Simulation summary

| Crystal | Symmetry | Case | Method | Net p spin on the atom (in its PAW sphere) [electrons] |
|---|---|---|---|---|
| α-Al2O3 | R-3c | Co on Al's site, charge -1, spin 3/2, about C3 symmetry, nucleus: O with 3 Al at 1.81 to 1.92 Å and 1 Co at 1.97 Å, 1.97 Å from the atom with the most spin, mean of 3 alike | HSE06 | 0.035 |
| baddeleyite-type hafnium oxide | - | Sn-N pair (Sn_Hf–N_O), charge +2, spin 1/2, on the O site with 3 Hf at a mean 2.08 Å, about C1 symmetry, nucleus: N with 1 O at 1.39 Å and 2 Hf at 2.14 to 2.24 Å, part of the defect and with the most spin | HSE06 | 0.524 |
| beta-gallium oxide | - | Be-Al pair (Be_Ga–Al_Ga), charge +1, spin 1, on the Ga site with 4 O at a mean 1.84 Å and the Ga site with 6 O at a mean 2.00 Å, about C1 symmetry, nucleus: Be with 4 O at 1.59 to 1.80 Å, part of the defect, 1.8 Å from the atom with the most spin | HSE06 | -0.012 |
| wurtzite aluminum nitride | P63mc | vacancy-Sc pair (V_Al–Sc_Al), charge -1, spin 1, about Cs symmetry, nucleus: N with 2 Al at 1.79 Å and 1 Sc at 1.96 Å, 3.29 Å from the atom with the most spin | HSE06 | 0.087 |
| monoclinic ZrO2 | P21/c | Ta on Zr's site next to Y on Zr's site, charge +1, spin 1/2, about C1 symmetry, nucleus: O with 1 Ta at 1.91 Å, 1 Zr at 2.22 Å and 1 Y at 2.23 Å, 2.86 Å from the atom with the most spin | HSE06 | 0.023 |